DFT results

Task: estimate the LDA result for a (100) slab of Bi2CsRbS4 in C2, monoclinic (film 15.7 angstroms in thickness).
Answer: calculated lowest direct band-gap energy E_dir 1.825 eV